Simulation summary

compound & system & functional & remark & result \\
\hline
near-interfacial V_O in an amorphous SiO₂/InGaZnO₄ bilayer, both layers amorphous & 6.4 Å into the amorphous InGaZnO4 from interface 1 & HSE & one site in one model; one charge is only metastable; the glass itself may hold the carrier; the defect moves or rebonds away from this site; a lower structure may be missing; this method missed its lab check & +2/0 trap level above the valence band edge of amorphous InGaZnO₄ 3.17 eV \\
an O vacancy with added S near the interface of amorphous Al2O3 on amorphous InGaZnO4 & 0.6 Å into the amorphous Al2O3 from interface 1 & HSE & one site in one model; the passivant doesn't stay bonded at the defect; includes a wider rearrangement of the stack; an unsure charge correction; its depth differs with its charge; this method missed its lab check & +6/+4 trap level above the valence band edge of amorphous InGaZnO₄ 1.27 eV \\